Calculated properties

Compound  Space group  Case  Method  LDA energy relative to the mixture of competing phases [meV per atom]
Ba2CaRuSb3  P21/m  compare: mixture  LDA against the same mixture relaxed again  99
YScFe2CoIr  Cm  compare: mixture  LDA against the same mixture relaxed again  -52
Li₄CoFeS₄  P1  compare: mixture  LDA against the same mixture relaxed again  116